Simulation summary

Tl3NbTe4 (space group I-43m, No. 217) by r2SCAN with spin-orbit coupling -> r²SCAN band gap including spin–orbit coupling 1.33 eV
AgI3 (space group C2, No. 5) by r2SCAN with spin-orbit coupling -> r²SCAN band gap including spin–orbit coupling 0.63 eV
cubic BAs by r2SCAN with spin-orbit coupling -> r²SCAN band gap including spin–orbit coupling 1.30 eV; vs measured: band gap = 1.81 eV (cubic)
alpha-GeTe (space group R3m, No. 160) by r2SCAN with spin-orbit coupling -> r²SCAN band gap including spin–orbit coupling 0.46 eV; vs measured: optical gap = 0.8 eV (crystalline, approximate absorption edge, probably Burstein-shifted above the true gap)
tetragonal AgInS2 by r2SCAN with spin-orbit coupling -> r²SCAN band gap including spin–orbit coupling 0.82 eV; vs measured: band gap = 1.87 eV (tetragonal chalcopyrite)
PtSnSe (space group P213, No. 198) by r2SCAN with spin-orbit coupling -> r²SCAN band gap including spin–orbit coupling 0.59 eV
PbTaBrF6 (space group Cm, No. 8) by r2SCAN with spin-orbit coupling -> r²SCAN band gap including spin–orbit coupling 2.94 eV
Li2ZnGeTe4 (space group I-4) by r2SCAN with spin-orbit coupling -> r²SCAN band gap including spin–orbit coupling 1.09 eV
RbLiTe (space group P63/mmc) by r2SCAN with spin-orbit coupling -> r²SCAN band gap including spin–orbit coupling 2.38 eV
BiCuHgSe3 (space group Pc, No. 7) by r2SCAN with spin-orbit coupling -> r²SCAN band gap including spin–orbit coupling 0.19 eV
HfSeS (space group P3m1, No. 156) by r2SCAN with spin-orbit coupling -> r²SCAN band gap including spin–orbit coupling 0.89 eV
NaMgSb (space group P4/nmm, No. 129) by r2SCAN with spin-orbit coupling -> r²SCAN band gap including spin–orbit coupling 1.31 eV
Bi2CdHfO6 (space group R3, No. 146) by r2SCAN with spin-orbit coupling -> r²SCAN band gap including spin–orbit coupling 2.94 eV